First-principles data

BiAgCa in P63mc
functional: HSE06+SOC
undoped Seebeck coefficient with scattering by density of states (300 K): 62 μV/K
undoped Seebeck coefficient with scattering by density of states (600 K): 66 μV/K
undoped Seebeck coefficient with scattering by density of states (900 K): 58 μV/K

ordered Cd0.5Zn0.5S in Pna21
functional: r²SCAN
spontaneous polarisation: 57.7 μC/cm²
switching barrier upper bound: 141 meV/atom
polar well depth upper bound: 141 meV/atom
ideal switching field upper bound: 29.8 MV/cm
non-polar reference's energy above the crystal: 141 meV/atom

ScSb3Te6 in R-3m, at a temperature of 300 K
functional: r2SCAN+rVV10
cubic forces at classical thermal displacements percent of harmonic: 21
four phonon percent of heat carrying phonons scattering: 7
tunnelling percent of conductivity: 14

reidite-type hafnium silicate, conduction electrons
functional: HSE06+SOC
Seebeck coefficient at 600 K (doping 1e+18 per cm³): -832 μV/K
Seebeck coefficient at 600 K (doping 1e+19 per cm³): -633 μV/K
Seebeck coefficient at 600 K (doping 1e+20 per cm³): -435 μV/K
Seebeck coefficient at 600 K (doping 1e+21 per cm³): -236 μV/K

Ca3LaP3 in P213
functional: r²SCAN
energy above hull: 0.0 meV/atom
cohesive energy: 4.39 eV/atom
density: 3.38 g/cm³

PdSr2F6 in Cmce
functional: r²SCAN
vibrational free energy (50 K): 43 meV/atom
vibrational free energy (100 K): 41 meV/atom
vibrational free energy (200 K): 27 meV/atom
vibrational free energy (298 K): 3 meV/atom
vibrational free energy (600 K): -111 meV/atom
vibrational free energy (1000 K): -320 meV/atom

WSc2O6 in P321, conduction electrons
functional: r2SCAN+SOC
Seebeck coefficient at 900 K (doping 1e+18 per cm³): -730 μV/K
Seebeck coefficient at 900 K (doping 1e+19 per cm³): -532 μV/K
Seebeck coefficient at 900 K (doping 1e+20 per cm³): -335 μV/K
Seebeck coefficient at 900 K (doping 1e+21 per cm³): -150 μV/K

In3AsP2 in Cc, at a temperature of 300 K
functional: r2SCAN+rVV10
lattice thermal conductivity (a): 34 W/(m K)
lattice thermal conductivity (b): 30 W/(m K)
lattice thermal conductivity (c): 33 W/(m K)